{"compound": "Hf₃SnO₈", "space_group": "Amm2, #38", "method": "PBE", "hole mass (harmonic mean over directions) [m_e]": 1.486}
{"compound": "Mg₂Cd₄S₃Se₃", "space_group": "P3m1, #156", "method": "r2SCAN", "hole mass (harmonic mean over directions) [m_e]": 0.470}
{"compound": "Mg5Cd2O7", "space_group": "I4/mmm", "system": "+1.5% biaxial strain in the (001) plane", "method": "PBE", "hole mass (harmonic mean over directions) [m_e]": 0.721, "energy relative to the unstrained cell [meV/atom]": 3.333, "mean in-plane stress, positive in tension [GPa]": 3.284}
{"compound": "Cd₃ZnTe₄", "space_group": "Pm, #6", "method": "r2SCAN", "hole mass (harmonic mean over directions) [m_e]": 0.269}